Calculated properties

## HfTi4N5 (R-3m), S substituting for N (site 3 of 3), 20% S
DFT (r2SCAN) results
average DOS within approximately ±0.4 eV of the Fermi level: 0.483 states/eV per atom

## monoclinic Ni₂PtPdGe₂Si₂ (Pm, monoclinic)
DFT-PBE results
average DOS within approximately ±0.4 eV of the Fermi level: 0.290 states/eV per atom

## ScB2 (Cmmm)
DFT (r2SCAN) results
average DOS within approximately ±0.4 eV of the Fermi level: 0.266 states/eV per atom

## Hf2Ta3C5 (C2/m)
DFT-PBEsol results
average DOS within approximately ±0.4 eV of the Fermi level: 0.260 states/eV per atom